Calculated properties

crystal	space group	case	functional	result
Ca6MgCd3In2	I4mm	-	SevenNet-0 (machine-learned potential)	bulk modulus B0 30 GPa
Mg2EuAs2	P-3m1	-1.5% biaxial strain in the (0001) plane	LDA	near-Fermi-level density of states (DOS, window half-width ≈ 0.2 eV) 0.920 states/eV per atom; spin polarization near the Fermi level 97.88 %; highest spin magnetic moment among all atomic sites 6.737 μB